DFT results

| crystal | case | functional | remark | stiffness coefficient C44 [GPa] | stiffness coefficient C55 [GPa] | stiffness coefficient C66 [GPa] |
|---|---|---|---|---|---|---|
| polar orthorhombic (Pca21) Hf0.5Zr0.5O2 with La on 6.25% of the cation sites and compensating vacancies on 1.56% of the O sites | (111) film with ε_xx = ε_yy = +3% in the film plane, one quasirandom Hf15Zr15La2O63 supercell, monodomain, index 1 for the long axis, index 3 for the polarization direction relative to fluorite | DFT-PBEsol | not checked against measurements | 64 | 19 | 51 |
| polar orthorhombic (Pca21) HfO2 with Zn on 9.38% of the cation sites and compensating vacancies on 4.69% of the O sites | fully relaxed, one Hf29Zn3O61 special quasirandom structure (SQS), single-domain, x_1 along the long axis and x_3 along P, with P referenced to fluorite | DFT-PBEsol | not checked against measurements | 65 | 67 | 91 |
| Al/F co-substituted polar orthorhombic ZrO2, Al at 12.5% of the cation sublattice and F at 6.25% of the anion sublattice | fully relaxed, one Zr28Al4O60F4 special quasirandom structure (SQS), single-domain, x_1 along the long axis and x_3 along P, with P referenced to fluorite | DFT (r2SCAN) | not checked against measurements; the polar phase is strongly distorted; a more distorted form of the stress-free polar phase is lower | 69 | 16 | 65 |
| polar orthorhombic (Pca21) Hf0.75Zr0.25O2 with Ga on 6.25% of the cation sites and compensating vacancies on 1.56% of the O sites | fully relaxed, one Hf23Zr7Ga2O63 special quasirandom structure (SQS), single-domain, x_1 along the long axis and x_3 along P, with P referenced to fluorite | DFT-PBEsol | not checked against measurements | 74 | 68 | 106 |